{"compound": "Ag16Mg8Ge7SiO32", "space_group": "I-4, No. 82", "method": "hybrid DFT (HSE06)", "calculated band gap [eV]": 1.99}
{"compound": "Ti2SnO6", "space_group": "P-31m, No. 162", "method": "DD-r²SCANH with spin-orbit coupling", "calculated band gap [eV]": 3.92}
{"compound": "Ag2CdZn3Ga2S8", "space_group": "P1, No. 1", "method": "hybrid DFT (HSE06)", "calculated band gap [eV]": 2.67}
{"compound": "ZnWO4", "space_group": "P2/c", "method": "r²SCAN+rVV10", "calculated band gap [eV]": 3.27}